Simulation summary

| formula | symmetry | functional | remark | energy of mixing from RbGaF3 and KGaF3 in the P-1 structure [meV/atom] |
|---|---|---|---|---|
| potassium rubidium gallium fluoride KRbGa2F6 | #1 | hybrid DFT (HSE06) | doubtful: it includes the strain energy of another functional's geometry | 1.677 |